First-principles data

crystal & space group & case & theory & remark & result \\
\hline
Ca6Sn2O & Fm-3m & - & GGA-PBEsol & - & mean atomic volume 25.7 Å^3/atom \\
Cu2HgSnTe4 & I-42m & Cr substituting for Sn, 1 in 4 & r²SCAN & doubtful: the moment doesn't fit the electron count, so bands are partly filled on this k-mesh & cell spin magnetic moment 2.202 μ_B; maximum local spin moment 3.367 μ_B \\
RbZnP & P-6m2, hexagonal & (11-20) facet, 6.1 Å film & GGA-PBEsol & - & electron affinity 2.55 eV \\
VAu3 & Pmmn, orthorhombic & W-on-vanadium substitution (W_V), 1 in 8 & r²SCAN & - & mean density of states in a window of roughly ±0.4 eV centred on E_F 0.639 states/eV per atom; spin polarisation of the electronic states near the Fermi level 11.62 %; cell spin magnetic moment 2.914 μ_B; maximum local spin moment 2.362 μ_B \\
Ba5AuAg4 & P4/mmm, tetragonal & (110) facet, 5.6 Å film & r2SCAN+rVV10 & doubtful & mean density of states in a window of roughly ±0.2 eV centred on E_F 0.858 states/eV per atom \\
ordered CdS0.4Se0.4Te0.2 & Cm, monoclinic & Sb-on-Te substitution (SbTe), 1 in 4 & PET-OMat-S (machine-learned potential) & - & substitutional energy 1.52 eV \\
Al2PSb & Pmn21 & - & r²SCAN & - & Θ_D (elastic) 382.2 K \\
Ag2H2F5 & Immm, orthorhombic & - & GGA-PBEsol & - & lowest ω_opt(Γ) (< 0 if imaginary) -35.08 cm^-1 \\
MgCd3Hg2Te6 & P1 & P substituting for Te (site 1 of 6), 1 in 12 & HSE & - & calculated maximum bandgap in the neighbourhood of the Fermi energy 0.958 eV; calculated HOMO-LUMO gap 0.000 eV \\
Ta2MoSi2 & P4/mbm & (100) surface, 6.5 Å film & HSE & - & calculated energy gap 0.28 eV \\
CaAgGe2 & Pnma, orthorhombic & Hf-on-Ca substitution (HfCa), 1 in 8 & GAM & - & mean density of states in a window of roughly ±0.4 eV centred on E_F 0.280 states/eV per atom \\
ScCoP & Pnma, orthorhombic & neutral interstitial H atom (H_i), 24-atom cell & HISS & - & mean density of states in a window of roughly ±0.4 eV centred on E_F 0.389 states/eV per atom \\
NbV2C2 & R-3m & (11-20) surface, 9.0 Å film & r²SCAN & - & work function 3.66 eV \\
Hf8CN4 & R-3m & - & GGA-PBEsol & - & mean density of states in a window of roughly ±0.4 eV centred on E_F 0.424 states/eV per atom \\
RaAg2SnSe4 & I222, orthorhombic & (001) facet, 8.5 Å film & HSE & - & ionization energy 5.72 eV \\
SbAs3Se8 & Cm, monoclinic & - & r2SCAN+D3(BJ) & - & crystal density 5.311 g/cm^3; nearest-neighbor distance averaged over all atoms 2.416 Å; lattice constant a 15.82 Å; b 3.899 Å; cell parameter along the c axis 12.04 Å; β angle of the conventional unit cell 124.5 ° \\
Cs2CeI5Br & Cm, monoclinic & - & r²SCAN & - & ΔE_f -1.81 eV/atom \\
Hg2Zn6S5Se3 & R3m & Cl substituting for Se (site 1 of 3), 1 in 9 & r²SCAN & - & substitutional energy 0.97 eV \\
Sn5Ge2Si5 & P3m1 & Al substituting for Si (site 5 of 5), 1 in 15 & SCAN+rVV10 & - & mean density of states in a window of roughly ±0.4 eV centred on E_F 0.088 states/eV per atom \\
beta-W & - & Fe on a lattice site (FeW) (12-fold site), 1 in 32 & r²SCAN & - & lattice constant a 5.039 Å; mean distance between the dopant and its 12 nearest neighbours 2.787 Å; relative variation of the volume per atom -0.913 % \\
ferroelectric LiTaO3 & R3c, rhombohedral & Bi-on-Li substitution (BiLi), 12.5% Bi & r2SCAN+D3(BJ)-ATM & doubtful: the moment doesn't fit the electron count, so bands are partly filled on this k-mesh & cell spin magnetic moment 0.656 μ_B; maximum local spin moment 0.060 μ_B \\
Ti2Mo3 & R-3m, rhombohedral & Cr-on-Mo substitution (CrMo) (8-fold site), 1 in 21 & r²SCAN & - & mean density of states in a window of roughly ±0.4 eV centred on E_F 0.991 states/eV per atom \\
Gd2O2Te & I4/mmm & - & EV93 & - & calculated energy gap 1.31 eV \\
ordered In0.125Ga0.75Al0.125N & P-4m2, tetragonal & neutral In antisite on the Ga site (InGa) (site 1 of 2), 32-atom cell, from the pure elements & GGA-PBEsol & - & formation energy 1.50 eV \\